Calculated properties

Al2BAs3 in Imm2, (010) surface, 5.7 Å film
functional: DFT-PBEsol
work function: 4.6 eV

Cu-In compound CuIn3 in No. 11, (010) facet, slab thickness = 3.9 Å
functional: HSEsol
work function: 4.2 eV